Calculated properties

Crystal & System & Theory & Remark & Thermochemical onset at 0 K [eV] \\
\hline
the gas-phase dissociative ionization e⁻ + WF5(OSiMe3) → WF4(OSiMe3) + F⁺ + 2 e⁻ & - & B2GP-PLYP-D3(BJ)//ωB97X-D3(BJ) & not checked against measurements & 22.42 \\
gas-phase dissociative ionization e⁻ + GaMe(iBu) → GaMe⁺ + iBu + 2 e⁻ & - & B2GP-PLYP-D3(BJ)//ωB97X-D3(BJ) & not checked against measurements & 9.06 \\
the gas-phase dissociative electron attachment e⁻ + PH2(SH) → PH(SH) + H⁻ & - & PBE0-D3(BJ)//ωB97X-D3(BJ) & not checked against measurements & 2.46 \\
gas-phase negative ion formation via e⁻ + VH2 → VH⁻ + H & - & r2SCAN-D4//ωB97X-D3(BJ) & not checked against measurements & 1.96 \\
gas-phase dissociative ionization e⁻ + GaMe2(NEt2) → GaMe(NEt2)⁺ + CH3 + 2 e⁻ & - & PBE0-D3(BJ)//ωB97X-D3(BJ) & not checked against measurements & 8.82 \\
gas-phase dissociative ionization e⁻ + BMe2(PH3) → BMe(PH3) + CH3⁺ + 2 e⁻ & - & PBE0-D3(BJ)//ωB97X-D3(BJ) & not checked against measurements; a ground state's spin is unsure & 13.83 \\
gas-phase dissociative electron attachment e⁻ + IrMeF → IrF⁻ + CH3 & - & ωB97M-V//ωB97X-D3(BJ) & not checked against measurements; a ground state's spin is unsure & 1.14 \\
the gas-phase dissociative electron attachment e⁻ + GeFI2 → GeI2⁻ + F & - & B2GP-PLYP-D3(BJ)//ωB97X-D3(BJ) & not checked against measurements & 1.59 \\
the gas-phase ion-pair formation e⁻ + Me2SO → CH3S(O)CH2⁺ (rearranged) + H⁻ + e⁻ & parent molecule: dimethyl sulfoxide & PBE0-D3(BJ)//ωB97X-D3(BJ) & not checked against measurements & 10.95 \\
gas-phase reaction e + Ni(C2H4)(CO)3 → C2H4⁺ + Ni(CO)3 + 2e & - & ωB97M-V//ωB97X-D3(BJ) & not checked against measurements & 10.86 \\
the gas-phase dissociative ionization e⁻ + Ti(SiH3)4 → Ti(SiH3)3⁺ (rearranged) + SiH3 + 2 e⁻ & - & PBE0-D3(BJ)//ωB97X-D3(BJ) & not checked against measurements & 7.11 \\
appearance of H⁺ from gaseous HfHCl under electron impact (co-products: HfCl + 2 e⁻) & - & ωB97M-V//ωB97X-D3(BJ) & not checked against measurements; spin-contaminated & 16.33 \\